{"formula": "(120)-oriented NaAg2MgZnGa3S8 surface", "sg": "P2", "xc": "r2SCAN", "specific surface energy [J/m²]": 0.5}
{"formula": "(311)-oriented Mg8Zn3GaSe12 surface", "sg": "Cm", "xc": "r2SCAN", "specific surface energy [J/m²]": 0.5}